Computed values

When VZnGa2 (I-4m2) is calculated with PBEsol, the elastic stiffness constant C13 is 64.01 GPa, the elastic stiffness constant C33 is 225.0 GPa, the elastic stiffness constant C44 is 80.47 GPa, the Poisson's ratio (Hill) is 0.243, the polycrystalline longitudinal sound velocity is 5.579 km/s and the isotropic aggregate V_S is 3.249 km/s.